First-principles data

| formula | space group | case | theory | density of states within about 0.4 eV of the Fermi level [states/eV per atom] |
|---|---|---|---|---|
| Ti5Se4 | I4/m | Li substituting for Ti (12-fold site), 4% Li | r2SCAN | 0.723 |